formula  symmetry  system  theory  remark  result
AmCl2  P21/c  -  EV93  -  maximum site-projected spin moment 6.901 μB
Cl1 Co1 H1 O1  P63mc, No. 186  parallel magnetic moments  B3LYP  -  maximum site-projected spin moment 2.661 μB
Ca2MnI6 (calcium manganese iodide)  P-31m, No. 162  at 2 GPa  LDA  -  maximum site-projected spin moment 4.149 μB; spin-orbit-induced magnetic anisotropy energy (positive for an easy axis) -0.015 meV atom⁻¹; magnetocrystalline anisotropy energy density (positive for an easy axis) -0.073 MJ/m³; orbital moment m_orb of the most strongly magnetic element 0.043 μB
HfTi2Cr2N5 (hafnium titanium chromium nitride)  R3m, No. 160  ordered, space group R3m, 10% unlike pairs  HSEsol  not the ground state  maximum site-projected spin moment 2.620 μB